SnGe3Se3Te in Pm, -1.2% biaxial strain in the (001) plane
functional: rev-vdW-DF2
remark: doubtful: the gap is so narrow that the bands may be inverted
average electron effective mass: 0.20 m0